DFT results

## tetragonal vanadium trialuminide (I4/mmm), vanadium monovacancy, D0_22 structure
RPBE + dilute-defect thermodynamics with r2SCAN vibrations results
remark: the same calculation in r2SCAN missed its lab check on diffusion in compounds
log10 of the equilibrium concentration per lattice site at 400 °C (stoichiometric crystal): -8.2
log10 of the equilibrium concentration per lattice site at 400 °C (0.2 at.% excess Al): -2.6
log10 of the equilibrium concentration per lattice site at 400 °C (0.2 at.% excess V): -12.5